First-principles data

Crystal; Symmetry; Functional; Computed band gap [eV]
orthorhombic GaInMg₂Ba; Fmm2, orthorhombic; DFT-LDA; 0.00
orthorhombic Mg₂Cd₂S₃Se; Pmm2, orthorhombic; sX-LDA; 2.32
tetragonal Cu₂RuTi; P4/mmm, tetragonal; GGA-PBEsol; 0.00
tetragonal ZnCu₃; P4/mmm, tetragonal; DFT-LDA; 0.00